DFT results

* reaction Co(iPr-amd)* + H* → Co* + HiPr-amd* on Si-terminated CoSi2(111), HiPr-amd: N,N'-diisopropylacetamidine, iPr-amd: N,N'-diisopropylacetamidinate: rev-vdW-DF2 (remark: the saddle is only one stage's, and another may be higher; DFT didn't follow the whole path) cobalt-nitrogen distance in the activated complex (bond being broken) 2.01 Å, dTS(N-H), forming bond 1.40 Å, absolute value of the transition-state imaginary frequency, frozen slab 988 cm^-1, transition-state net Bader charge of the adsorbate -0.58 e, ZPVE correction to the forward barrier height -0.03 eV
* the reaction Co(CH3NC(CH3)NCH2)* → Co* + CH3NC(CH3)NCH2* on Co/Si-terminated CoSi(100) precovered with 6.8 SiCl per nm², 1.17 nm² cell: rev-vdW-DF2 (remark: the layer has a lower arrangement that the search missed; the saddle has no imaginary mode on a rigid slab; the layer rearranges into a lower form than its reference) cobalt-nitrogen distance in the activated complex (bond being broken) 2.19 Å, transition-state net Bader charge of the adsorbate -1.15 e, ZPVE correction to the forward barrier height -0.01 eV